DFT results

Calculations on orthorhombic CdCsLaTe3 (No. 63) (uniaxial [100] strain of -0.75%) with DFT (PBEsol) yield a theoretical smallest direct gap of 1.630 eV. With vdW-DF-cx, we obtain for SnSi5 (Fmm2) (remark: doubtful: the gap is so narrow that the bands may be crossed or inverted) a theoretical smallest direct gap of 0.123 eV. Calculations on Cs4CdZnGe2 (C2/m) with DFT (PBEsol) yield a theoretical smallest direct gap of 0.295 eV. Calculations on monoclinic Al3Fe2Ga (No. 5) (in the Ru2Al3Ga lattice) with B1WC yield a theoretical smallest direct gap of 1.290 eV. With r2SCANh, we obtain for rhombohedral Al3BGaP5 (No. 160) a theoretical smallest direct gap of 1.860 eV. With HSE06 hybrid DFT, we obtain for rhombohedral HgPb3Se2Te2 (No. 166) a theoretical smallest direct gap of 1.105 eV. With HSE06 hybrid DFT, we obtain for trigonal AgF6PtRb (No. 149) a theoretical smallest direct gap of 4.091 eV. Calculations on Pb4Zr3O10 (I4/mmm) with TASK yield a theoretical smallest direct gap of 3.478 eV. With rVV10, we obtain for C8H12N4 (P-1) (at 2 GPa) a theoretical smallest direct gap of 2.912 eV. Experimentally, Al2Se3 (defect wurtzite, P63mc) at ambient pressure has a band gap of 3.1 eV (300 K). Calculations on orthorhombic aluminum selenide (No. 33) (under 6 GPa) with PBE0 yield a theoretical smallest direct gap of 2.429 eV. With GW (G0W0@HSE06), we obtain for B6P5As (Cm) a theoretical smallest direct gap of 2.235 eV. With DSH, we obtain for SrMgZnF6 (P312) (-1% biaxial strain in the (0001) plane) a theoretical smallest direct gap of 11.96 eV.